Computed values

1. bare TiN(100), N atom (bonded to 2 C and Zr) of intact adsorbed Zr(NMe2)4, coverage 0.86 per nm²: PBEsol ΔSCF on r2SCAN+rVV10 geometries (remark: not checked against measurements; the hole is probably overscreened in this small cell; a charge-transfer final state, so the main line may lie higher) N 1s binding energy shift relative to N bonded to 2 C and Zr in gas-phase Zr(NMe2)4, with the work function of the adsorbate-free surface added -1.38 eV
2. clean (111) surface of rhodium, N atom (bonded to 3 H, and to Rh of the surface) of intact adsorbed NH3, adsorbate coverage of 1.01 per nm²: RPBE ΔSCF on r2SCAN+rVV10 geometries (remark: not checked against measurements) N 1s CLS relative to N coordinated to 3 H in an isolated NH3 molecule, with the pre-adsorption surface work function added -0.54 eV
3. bare Ge(100) in the p(2×2) buckled-dimer reconstruction, N atom (in C9H24HfN3; bonded to 2 C and Hf, and to Ge of the surface; one of 2 alike) of the adsorbed product of the step Hf(NEtMe)4 → Hf(NEtMe)3* + NEtMe*, adsorbate coverage of 0.78 per nm²: r2SCAN ΔSCF on r2SCAN+rVV10 geometries (remark: not checked against measurements; the product may have lower forms) change in N 1s binding energy from its value for N bonded to 2 C and one Hf in tetrakis(ethylmethylamido)hafnium(IV) vapour 0.88 eV, nitrogen 1s chemical shift (initial-state part only) vs. N bonded to 2 C and Hf in gas-phase tetrakis(ethylmethylamino)hafnium 2.78 eV, final-state component of ΔBE(N 1s) vs. N bound to 2 C and Hf in Hf(NEtMe)4(g) -1.90 eV
4. clean (0001) surface of cobalt, N atom (bonded to 3 Co of the surface) of reacted NF3 (split into N (on Co) and 3 × F (on Co)), adsorbate coverage of 1.19 per nm²: r2SCAN ΔSCF on r2SCAN+rVV10 geometries (remark: not checked against measurements; other products may be lower) N 1s CLS relative to N coordinated to 3 F in an isolated NF3 molecule, with the pre-adsorption surface work function added -12.97 eV, initial-state N 1s CLS vs N bonded to 3 F in NF3(g), after adding Φ of the adsorbate-free surface -6.79 eV, screening contribution to the N 1s binding energy shift with respect to N bound to 3 F in gaseous NF3, with the work function of the adsorbate-free surface added -6.18 eV
5. epitaxial Al0.25Ga0.75N constrained to the in-plane lattice of its GaN(0001) substrate, N atom (bonded to 1 H at 1.00 Å, 1 Al at 1.91 Å and 2 Ga at 1.97 Å; bonded to the added H; 3.9 Å into the Al0.25Ga0.75N from the interface at the N face (000-1) of GaN) at interstitial H (charge +1; 4.9 Å into the Al0.25Ga0.75N from the interface at the N face (000-1) of GaN) in a stack: PBEsol ΔSCF on HSE06 geometries (remark: atoms' shifts narrowly missed their lab check; one small model of the interface; the alloy is an ordered stand-in; includes this model's interface dipole) N 1s XPS peak shift towards higher binding energy from the mean peak position inside defect-free GaN 1.06 eV, initial-state component of the N 1s binding-energy shift, referenced to the average peak position inside the pristine GaN 0.54 eV, N 1s final-state shift vs. the average peak position in the interior of the pristine GaN 0.52 eV
6. amorphous Al2O3 with 7.2 OH per nm², N atom (in C6H19AlN3; bonded to H, 2 C and Al; donating an H bond to O) of reacted Al(NMe2)3 (turned into C6H19AlN3 (with H from the slab, on Al and O)), coverage 0.90 per nm²: r2SCAN ΔSCF on r2SCAN+rVV10 geometries (remark: not checked against measurements; one small patch, and a learned potential made the glass; the surface is metastable, as it has a lower form; other products may be lower) N 1s binding energy shift relative to N bonded to 2 C and Al in gas-phase Al(NMe2)3 2.52 eV, initial-state part of the N 1s shift (relative to N bonded to 2 C and Al in gaseous Al(NMe2)3) 2.95 eV, final-state (screening) part of the N 1s shift (relative to N bonded to 2 C and Al in gaseous Al(NMe2)3) -0.43 eV
7. bare GaN (10-10) substrate, N atom (in C6H18HfN3; bonded to 2 C and Hf, and to Ga of the surface; one of 2 alike) of the adsorbed product of the step Hf(NMe2)4 → Hf(NMe2)3* + NMe2*, adsorbate coverage of 1.01 per nm²: HSE06 ΔSCF on r2SCAN+rVV10 geometries (remark: not checked against measurements; the product may have lower forms) N 1s binding energy minus that of N bonded to 2 C and one Hf in Hf(NMe2)4 gas 1.01 eV
8. bare m-HfO2(-111) surface, N atom (bonded to 2 H and N, and to Hf of the surface; donating an H bond to O) of intact adsorbed N2H4, adsorbate coverage of 0.76 per nm²: r2SCAN ΔSCF on r2SCAN+rVV10 geometries (remark: not checked against measurements) ΔEB(N 1s) relative to N coordinated by 2 H and one N in N2H4 gas 0.57 eV, initial-state contribution to the N 1s core-level shift relative to N bonded to 2 H and N in gas-phase N2H4 2.55 eV, final-state contribution to the N 1s core-level shift relative to N bonded to 2 H and N in gas-phase N2H4 -1.98 eV